{"compound": "BeZn2GeP2Se2", "space_group": "P-4m2", "system": "temperature: 300", "method": "HSE06 hybrid DFT", "lattice thermal conductivity along the c axis at room temperature (BTE, HSE06) [W m-1 K-1]": 19.06}
{"compound": "bismuth pyrotitanate", "space_group": "#4", "system": "temperature: 300", "method": "HSE06 hybrid DFT", "lattice thermal conductivity along the c axis at room temperature (BTE, HSE06) [W m-1 K-1]": 1.07}
{"compound": "LaCu2BS4", "space_group": "P3121", "system": "temperature: 300", "method": "HSE06 hybrid DFT", "lattice thermal conductivity along the c axis at room temperature (BTE, HSE06) [W m-1 K-1]": 2.65}
{"compound": "CuIrO2", "space_group": "R-3m", "system": "temperature: 300", "method": "HSE06 hybrid DFT", "lattice thermal conductivity along the c axis at room temperature (BTE, HSE06) [W m-1 K-1]": 70.47}
{"compound": "La₂MgHfO₆", "space_group": "#14", "system": "temperature: 300", "method": "HSE06 hybrid DFT", "lattice thermal conductivity along the c axis at room temperature (BTE, HSE06) [W m-1 K-1]": 3.87}
{"compound": "lithium niobite (LiNbO₂)", "system": "temperature: 300", "method": "HSE06 hybrid DFT", "lattice thermal conductivity along the c axis at room temperature (BTE, HSE06) [W m-1 K-1]": 4.71}
{"compound": "Cs₂RbCa₂Mo₂O₈(AsO₄)", "space_group": "#15", "system": "temperature: 300", "method": "HSE06 hybrid DFT", "lattice thermal conductivity along the c axis at room temperature (BTE, HSE06) [W m-1 K-1]": 0.74}